{"formula": "CCHCHCHCCHC on Rh(111)", "xc": "rev-vdW-DF2", "minimum adsorbate–surface C–Rh distance [Å]": 1.94, "length of the longest C-C bond within the adsorbed species [Å]": 1.45}